{"compound": "FrDy2AlO5", "space_group": "R-3c", "method": "DFT (r2SCAN)", "remark": "4f levels left out", "theoretical minimum vertical gap between the valence and conduction bands [eV]": 4.89}
{"compound": "YSn2S3Cl", "space_group": "Cm", "method": "hybrid DFT (HSE06)", "theoretical minimum vertical gap between the valence and conduction bands [eV]": 2.31, "theoretical E_g^SOC [eV]": 2.03}